First-principles data

Q: What does r2SCAN meta-GGA give for rhombohedral SrCdS2O8 (space group No. 148)?
A: The V/N is 12.6 Å^3/atom.